Simulation summary

gaseous RuI2(CO), name: carbonyldiiodoruthenium
functional: ωB97X-D3(BJ)
Ru-I distance (center to ligand): 2.541 Å
Ru-C distance: 1.811 Å
C-Ru-I angle: 96 degrees
I-Ru-I angle: 168 degrees